Computed values

- Mg1 Mn1 Se2 in R-3m, no. 166: r2SCAN+DMFT at 600 K with no U on the anions, paramagnetic, at long wavelengths static electronic refractive index (DFT+DMFT) 2.44
- Ge1 Ni1 O6 Te1 in P42nm, no. 102, double counting: following, bands: r2scan, kelvin: 600, wavelength: 633: r2SCAN+DMFT at 600 K with no U on the anions, paramagnetic, at long wavelengths static electronic refractive index (DFT+DMFT) 2.17
- Ni2 O7 V2 in P21/c, no. 14: r2SCAN+DMFT at 600 K with no U on the anions, paramagnetic, at long wavelengths static electronic refractive index (DFT+DMFT) 2.251
- pyroxene-type FeGeO3, double counting: following, bands: pbesol, kelvin: 1000, wavelength: 633: PBEsol+DMFT at 1000 K with no U on the anions, paramagnetic, at long wavelengths static electronic refractive index (DFT+DMFT) 2.01
- Co(NO3)2·2H2O in P21/c: PBEsol+DMFT at 600 K with no U on the anions, paramagnetic, at long wavelengths static electronic refractive index (DFT+DMFT) 1.75
- Ti2Si2O7 in C2/m: r2SCAN+DMFT at 600 K with no U on the anions, paramagnetic, at long wavelengths static electronic refractive index (DFT+DMFT) 1.835
- CoSn(PO4)2 in P21/m: PBEsol+DMFT at 600 K with no U on the anions, paramagnetic, at long wavelengths static electronic refractive index (DFT+DMFT) 1.81